Computed values

- wurtzite GaN (P63mc), Sr on Ga's site, charge 0, spin 1/2, about Cs symmetry, nucleus: Ga with 4 N at 1.92 to 1.98 Å, 1.98 Å from the atom with the most spin: r²SCAN on HSE06 geometries (remark: the isotropic part lacks core polarization; in a test radical the isotropic part was over 25% off the all-electron value) Fermi contact term for ⁶⁹Ga -71.4 MHz, ⁶⁹Ga anisotropic hyperfine parameter b (A∥ = a + 2b) -2.60 MHz